## RbNi(SeH)Se [Cmce]
DFT (r2SCAN) results
r2SCAN-calculated ε$_{inf}$: 6.43